First-principles data

surface reaction CH3C(CH2)CH3* + O* ⟶ CH3C(CH2)CH2* + OH* on the Mo(321) slab | rev-vdW-DF2 (remark: this method missed its lab check) | activation energy Ea (reference: reactants adsorbed separately): 1.12 eV
pristine Cu(111), 1,3-dimethylimidazol-2-ylidene adsorbed, 0.88 nm² periodic slab model | RPBE//r2SCAN+rVV10 (remark: not checked against measurements) | non-dissociative adsorption energy (negative if bound): -0.36 eV
3-hexyne adsorbed on amorphous SiO2 with 4.1 Si-CH3 per nm², associative (non-dissociative) adsorption at 0.69 nm⁻² | RPBE-D3//r2SCAN+rVV10 (remark: not checked against measurements; one small patch, and a learned potential made the glass; at best metastable, as a reacted form is lower in r2SCAN+rVV10) | ΔE_ads (negative means binding): -0.69 eV
first intermediate in the cleavage of the Ga–Sb bond of the GaSb cluster model Ga(OH)2(H2O)-SbH2 by HF in aqueous solution, 3 further explicit waters, etchant at 1 mol/L, a path on which the metal first binds the new group; at this point: with the bond whole and a new group other than water on the metal | B3LYP-D4/C-PCM | r(Ga–Sb_leaving): 2.620 Å | new-bond length d(Ga–F): 1.849 Å | entering group–reaction centre–leaving group bond angle: 118 °
clean Si(100)-p(2×2) with buckled dimers, one impact of a neutral 50 eV Ar atom, incident along the normal, aimed at a point 0.1 Å from the middle of the widest gap between the top atoms, on a line that passes 2.00 Å from Si 1.4 Å below the top and 0.10 Å from Si 2.7 Å below the top, slab at 0 K, depths below the host's highest atom, negative above it | r2SCAN molecular dynamics (remark: one trajectory, not a mean) | distance of the incident particle from the nearest target atom 0.8 fs into the simulation: 3.79 Å | distance of the incident particle from the nearest target atom 5 fs into the simulation: 3.46 Å | distance of the incident particle from the nearest target atom 9.2 fs into the simulation: 3.06 Å | distance of the incident particle from the nearest target atom 13.4 fs into the simulation: 2.61 Å | distance of the incident particle from the nearest target atom 17.7 fs into the simulation: 2.26 Å | distance of the incident particle from the nearest target atom 22.3 fs into the simulation: 1.66 Å
monoclinic GaInO4Zn [P2/m, no. 10], V_Zn-Al_Ga complex, row-ordered Ga/Zn, charge state -2 | r2SCAN (remark: such values missed their lab check) | initial-state O 1s core-level binding energy shift relative to the pristine crystal for an atom 1.1 Å from the defect center: -1.81 eV | initial-state O 1s BE shift vs. the perfect crystal (avg. of 2 atoms, 2.5 Å from defect center): -0.80 eV | initial-state O 1s core-level binding energy shift relative to the pristine crystal for an atom 2.6 Å from the defect center: -1.37 eV | initial-state ΔEB(O 1s), defective minus perfect crystal, for a single atom 2.7 Å from the defect centre (lower signed value of 2 site types there): -1.43 eV | initial-state O 1s core-level shift (CLS, binding-energy scale) from pristine bulk for one atom in the shell 2.7 Å from the defect center, higher in value of the shell's 2 site classes: -0.76 eV | initial-state O 1s core-level binding energy shift relative to the pristine crystal for an atom 3.1 Å from the defect center: -1.17 eV
HfO2 (Pca2₁), monodomain (111) film at a biaxial strain of -1%, Voigt axes set with 1 on the long axis and 3 on the polarization vector counted from the fluorite structure | r2SCAN+rVV10 (remark: not checked against measurements) | piezoelectric stress constant e33: -1.53 C/m2 | piezoelectric stress constant e31: -1.34 C/m2 | piezoelectric stress constant e32: -1.46 C/m2 | piezoelectric stress constant e15: -0.18 C/m2 | piezoelectric stress constant e24: 0.66 C/m2
elementary step CCHCHCC(CHC)CHO* + * → CCHCCHO* + CCHCHC* on Ru(10-15) | optB88-vdW//rev-vdW-DF2 (remark: the same calculation in rev-vdW-DF2 missed its lab check) | transition-state energy relative to the adsorbed reactant: 0.62 eV
wurtzite GaN [P63mc, no. 186], point defect Ga_i, charge-state-specific ground-state geometry | HSE06 (remark: a charge isn't stable at this strain; not checked against measurements) | (+2/+1) charge transition level above the VBM at -2% biaxial strain in the (001) plane: 1.709 eV
pseudomorphic Cu on Ir(111) | rev-vdW-DF2 (remark: the same calculation in r2SCAN+rVV10 missed its lab check on wetting) | per-atom energy of deposited monolayer 1 relative to the unstrained bulk metal (negative if the film wets the substrate): -0.21 eV | formation energy per atom of monolayer 2 relative to the unstrained bulk metal: -0.02 eV | formation energy per atom of monolayer 3 relative to the unstrained bulk metal: 0.06 eV | Δγ for the first monolayer, bulk-metal reference: -0.53 J m-2 | average energy per atom to desorb the whole first monolayer as free atoms: 3.81 eV | energy of the substrate-capped first monolayer relative to the uncapped overlayer, per film atom: 0.39 eV
thermal ALD of RuAl on Al-terminated RuAl(100) from Ru(Me-amd)2(CO)2, then Al(CH3)3, then H2, doses: 10 Pa for 2 s then 100 Pa for 10 s then 100 Pa for 10 s, with 5 s purges, Me-amd: N,N'-dimethylacetamidinate | a mean-field microkinetic model on rev-vdW-DF2 (worse than guessing on published processes) (remark: this model missed its lab check; depends on steps whose barriers are unknown; growth from the precursor alone may be false; the precursor already loosens a ligand as it lands; the model has no sink for the precursor's carbon, so any that stays limits growth; no growth of RuAl, with solid C favoured; that may be false, as this functional puts deposition too far uphill) | net growth per cycle of aluminum at a deposition temperature of 100 °C: 0.00 atoms/nm² | net growth per cycle of ruthenium at a deposition temperature of 100 °C: 0.00 atoms/nm²
2H-Se2W [P63/mmc, no. 194], point defect Mo_W, 2H polytype, at the measured lattice, charge 0, atom: W with 6 Se at 2.52 to 2.53 Å, 3.3 Å from the defect | HSE06 ΔSCF on r2SCAN geometries (remark: such values missed their lab check, which had only other elements) | W 4f core-level binding energy shift from the defect-free crystal: 0.01 eV
amorphous In-Ga-Zn-O (In:Ga:Zn = 3:1:1), O atom (bonded to 2 In and 2 Zn; 3.45 Å from the defect) at interstitial H (charge -1; as a hydroxyl; nearest metals Ga at 2.4 Å, Zn at 2.7 Å, Ga at 2.8 Å, Zn at 2.8 Å and Zn at 3.0 Å) | LAK on r2SCAN geometries (remark: such values missed their lab check; a learned potential made the glass; it may ionize in a larger cell; metals trap two of the electrons, and in HSE06 such forms are almost never as stable as charge +1; includes a lasting rearrangement of the glass) | ¹⁷O quadrupole coupling C_Q (eQV_zz/h): -1.43 MHz
the Σ25 (430)[001] symmetric tilt grain boundary in fcc Au | PBEsol (remark: the same calculation in r2SCAN missed its lab check; may depend on the cell's size) | grain boundary formation energy: 0.398 J m-2